Task: estimate the B3LYP-D4/C-PCM result for the second intermediate in the aqueous cleavage of the Sc-O bond of Sc(OH)F(H2O)-OSc(OH)2(H2O) (a cluster model of Sc2O3) by H2O2 (keeping its O-O bond) (3 further explicit waters, etchant at 1 mol/L, a path on which the metal first binds the new group; at this point: with the bond whole and a new group other than water on the metal).
Answer: distance between the central Sc and the leaving O 2.097 Å